cubic Y2O3 in Ia-3, Bi on Y's site, charge 0, on the Y site with 6 O at 2.28 Å | r²SCAN (remark: such values missed their lab check, which had only other elements) | initial-state Y 3d binding-energy shift from the perfect crystal (mean over 6 atoms 3.5 Å from the defect's centre) 0.00 eV | initial-state Y 3d binding-energy shift from the perfect crystal (mean over 3 atoms 4.0 Å from the defect's centre) -0.01 eV | initial-state Y 3d binding-energy shift from the perfect crystal (mean over 2 atoms 5.3 Å from the defect's centre) -0.03 eV